Calculated properties

With r2SCAN+U, we obtain for chromium tin oxide (CrSnO4) [P21/c] (600 K) a phononic part of the thermal conductivity for heat flow along the crystallographic a axis of 6.9 W/m-K, a κ_lat (b axis) of 6.6 W/m-K and a c-axis lattice thermal conductivity of 7.7 W/m-K.